PBE gives Al7P4As3 (Cm, monoclinic) (remark: doubtful) a CBM effective mass of 0.32 m₀.
PBEsol gives Sn2SiGeO8 (Immm) (+1% biaxial strain in the (001) plane) a CBM effective mass of 0.18 m₀.
PBEsol gives B3NP2 (P3m1, trigonal) (uniaxially strained by +0.75% along [11-20]) a CBM effective mass of 0.41 m₀.
PBEsol predicts that Sn3S5Se (P3m1, trigonal) ((0001) plane strained biaxially by -0.75%) has a CBM effective mass of 0.35 m₀.
PBEsol+D3(BJ) predicts that rock-salt SrS (uniaxially strained by +2% along [001]) (remark: doubtful) has a CBM effective mass of 0.39 m₀.
PBE+U gives Ba2ZrTiO6 (Amm2) (+3.38% shear strain between [010] and [100]) a CBM effective mass of 0.68 m₀.
PBE predicts that Pb2TiSnO6 (P4/mmm) (remark: doubtful) has a CBM effective mass of 0.76 m₀.
rSCAN predicts that Ti2N2O (Cmc2_1, orthorhombic) ((100) plane strained biaxially by -1%) has a CBM effective mass of 0.94 m₀.
r2SCAN+D3(BJ) predicts that cubic LaAlO3 (Pm-3m) has a CBM effective mass of 0.54 m₀.
PBEsol gives Al2Ga2P3As (Pm) (+1.6% uniaxial strain along [100]) a CBM effective mass of 0.25 m₀.
PBE predicts that SnSi3O8 (C2/m, monoclinic) has a CBM effective mass of 0.35 m₀.
PBE gives the magnesium cobalt oxide MgCo2O4 (Pmmn, orthorhombic) ((100) plane strained biaxially by -1.2%) a CBM effective mass of 1.08 m₀.